| formula | symmetry | system | theory | remark | result |
|---|---|---|---|---|---|
| ordered BeSn₀.₅Ge₀.₅P₂ | #82 | Rh at the Sn position | the study of a defect (r2SCAN, against HSE06's band edges) | - | defect formation energy for a midgap Fermi level, minimized over the allowed atomic chemical potentials 2.07 eV; ΔHf of the defect at EF = E_VBM + Eg/2 on its energetically preferred site, in its most favorable growth limit 2.07 eV |
| platinum sulfide Pt₅S₄ | #14 | (001) surface | RPBE | on (001), C next to Pt, O to S | Ea(CO₂(g) dissociative adsorption, RPBE) 2.193 eV; DFT-RPBE energy of side-by-side CO₂ dissociation products 1.74 eV; RPBE energy of the CO₂ dissociation transition state relative to the gas-phase molecule and clean surface 2.19 eV |
| As3 Ga3 In2 S3 | #25 | (010) surface | r2SCAN+rVV10 | - | specific surface energy 0.62 J/m^2 |
| LiTi5Sb3 | P63/mcm | - | r2SCAN+rVV10 | - | net spin moment 0.07 Bohr magnetons per atom |
| Ba2Nb2O7 | C2/m | - | r2SCAN+U ΔSCF, scaled to measurement | - | estimated energy of the first Ce³⁺ 4f–5d absorption band 3.62 eV |
| silver rhodium telluride AgRhTe₄ | #14 | slab: large | RPBE | - | ΔE_OH* − ΔE_OOH* calculated with RPBE -3.125 eV |
| Sc4SiTe3 | P2/c | - | r2SCAN+rVV10 | - | mass density 5.08 g cm⁻³; formation energy with respect to competing phases 3 meV/atom; crystal binding energy relative to isolated atoms 4.90 eV atom⁻¹; Fermi-level density of states 0.45 per eV per atom |
| L12 Ni3Pt | Pm-3m | (111) surface | r²SCAN | on (111), O next to Ni, H to Pt | r2SCAN H₂O* dissociation barrier 0.86 eV; r2SCAN activation energy for H₂O dissociation from the gas phase 0.43 eV; E_ads(dissociated H₂O, adjacent fragments, r2SCAN) -0.44 eV; transition-state energy ETS for dissociative adsorption of H₂O (r²SCAN) 0.434 eV |
| potassium magnesium chloride K₃Mg₂Cl₇ | #139 | - | r2SCAN+rVV10 | - | volume per atom 25.5 A^3/atom |
| Cu16CoIn7O32 | P1 | - | r2SCAN+U | - | mass density 6.92 g cm⁻³; formation energy with respect to competing phases 51 meV/atom |
| technetium gallium silicide TcGaSi | #139 | - | r²SCAN | - | shear modulus 86 GPa; Young's modulus 219 GPa |
| lithium barium cadmium phosphide Li₂Ba₄Cd₃P₆ | #63 | - | r²SCAN | - | incompressibility 49 GPa |
| nickel aluminum tungsten oxide NiAl₇W₁₂O₄₈ | #1 | - | PBE0 | - | calculated minimum direct band gap 2.87 eV; mass density 5.03 g cm⁻³; formation energy with respect to competing phases 24 meV/atom |
| yttrium uranium oxide Y₃U₂O₁₀ | #12 | - | r2SCAN+rVV10 | - | volume per atom 12.5 A^3/atom |
| zirconium pentatelluride | #63 | (041) surface | r2SCAN+rVV10 | - | specific surface energy 0.23 J/m^2 |
| manganese rhenium oxide Mn₃ReO₆ | #7 | - | r²SCAN | - | calculated band gap 0.00 eV |
| ordered InAs₀.₇₅P₀.₂₅ | #121 | - | r2SCAN+rVV10 | - | shear modulus 30 GPa; Young's modulus 77 GPa |
| lithium europium copper germanide LiEuCu₂Ge₂ | #164 | - | r²SCAN | - | mass density 6.88 g cm⁻³; formation energy with respect to competing phases 18 meV/atom; crystal binding energy relative to isolated atoms 3.65 eV atom⁻¹; Fermi-level density of states 0.51 per eV per atom |
| scandium titanium nitride ScTi₃N₄ | #65 | - | r2SCAN, quasi-harmonic to first order | - | mean linear thermal expansion coefficient at room temperature from r2SCAN 7.3 ×10⁻⁶ K⁻¹; mean linear CTE (300–1000 K, r2SCAN) 8.9 ×10⁻⁶ K⁻¹; Grüneisen γ (300 K, r²SCAN) 1.86; isochoric temperature derivative of pressure at room temperature from r2SCAN 5.82 MPa/K |
| ordered InGe₀.₅Si₀.₅Se₃ | #157 | neutral Se vacancy defect | r2SCAN+rVV10 | - | change in total cell magnetization due to one vacancy 0.00 μB |
| sodium terbium oxide NaTbO₂ | #141 | - | r²SCAN | - | energy separation to the next conduction band at the CBM 0.07 eV; closest approach in energy of the top valence band to the next lower band around the VBM 0.00 eV; smallest principal effective mass of holes 0.65 m₀; absolute VBM offset between spin channels 0.00 eV; separation ΔE between the top valence band and the next lower band at the hole band edge 0.00 eV |
| lead titanium oxide Pb₃TiO₅ | #99 | - | HSE06 | - | volume per atom 17.7 A^3/atom |
| InAsSe3 | Cmc21 | interstitial H | r2SCAN+rVV10, against HSE06's band edges | - | distance of the deepest charge transition level from the closer band edge 0.48 eV; donor ionisation energy (EC − ED) 0.48 eV; defect acceptor level above the valence band edge 0.74 eV; formation energy of interstitial H⁺ with the Fermi level at the valence band maximum 0.60 eV |
| strontium manganese titanium oxide Sr₄MnTi₃O₁₂ | #229 | - | r²SCAN | - | volume per atom 11.7 A^3/atom |
| Lu2ScNi9 | R3m | - | r2SCAN, from the Fermi surface | - | mean plasma frequency 2.93 eV |
| iron scandium oxide FeSc₃O₆ | #148 | - | r²SCAN | - | ΔHf -3.30 eV atom⁻¹ |
| Ca7PdF16 | R-3m | - | PBE0 | the magnetic order is undecided | net spin moment 0.08 Bohr magnetons per atom |
| InMo3Te3 | P63/m | (10-10) surface | r2SCAN+rVV10 | - | E_vac − EF 4.02 eV |
| YMg2Si2 | P-3m1 | - | r²SCAN | - | incompressibility 63 GPa |
| alpha-mercuric sulfide | - | - | an optimally tuned hybrid (PBE-based, with a spin-orbit correction) | - | min. direct gap minus Eg (optimally tuned hybrid DFT) 0.07 eV |
| SrPtIn intermetallic | #62 | (210) surface | r²SCAN | - | specific surface energy 0.74 J/m^2 |
| cesium manganese phosphide CsMnP | #129 | - | r2SCAN+rVV10 | - | ΔHf -0.69 eV atom⁻¹ |